Formula, Case, Method, Remark, Result
w-indium mononitride, "Si on the In site, +1 charge state, 1 × 10²⁰ defects per cm³, excluding scattering by free carriers, isotropic average", PBEsol (partly with r2SCAN force constants) + T-matrix and Boltzmann transport, the same calculation in r2SCAN missed its lab check on dopants that give free carriers; the defect's scattering is probably a little low; the host's gap nearly or wholly closes in this functional, relative reduction in κ_ph (300 K) 48 %; additional thermal resistivity at 300 K 8.2 m K/kW
F-decorated •Ge≡Ge_3 center in the near-interface region of a GeO2/Ge(001) stack, "z = 0.8 Å into Ge, with z = 0 at interface 1", r2SCAN, "one site in one model; the site was built around H, so may be tight; a lower structure may be missing; not checked against measurements", "reaction energy ΔE for passivation with a reservoir of F2 molecules (Fermi level in the middle of the germanium band gap, negative when exothermic) -3.30 eV; passivation energy with HF, releasing 1/2 H2 (negative if exothermic, Fermi level at Ge midgap) -0.48 eV"